DFT results

- WNi2 [Immm]: r2SCAN (remark: without LO-TO splitting) maximum zone-center phonon frequency (no LO-TO splitting) 266 1/cm